| compound | case | theory | remark | Hf 4f7/2 BE (vs. E_vac of the adsorbate-free surface, one-point calibration to experiment) [eV] |
|---|---|---|---|---|
| OH-terminated m-HfO2(-111) (terminal OH: 2.3 nm⁻², bridging OH: 2.3 nm⁻²) | Hf atom (in C16H41HfN4; bonded to 4 N, and to O of the surface) of reacted Hf(NEt2)4 (turned into C16H41HfN4 (with H from the slab, on O)), adsorbed at an areal density of 0.57/nm² | HSE06 ΔSCF on r2SCAN+rVV10 geometries | its lab check passed, but had no case like this; its calibration, in a metal, may not carry over; other products may be lower; less sure for a transition metal in a compound | 20.07 |